HSE06 predicts that monazite CePO₄ has a Ce spin moment of 0.95 μ_B.
PBEsol predicts that CeRu2Si2 (I4/mmm) has a Ce spin moment of 0.26 μ_B.
rVV10 predicts that NaCeP₂Se₆ (P2₁/c) has a Ce spin moment of 0.99 μ_B.
vdW-DF2 gives Ce₃Pd₃Bi₄ (I4̄3d) a Ce spin moment of 0.95 μ_B.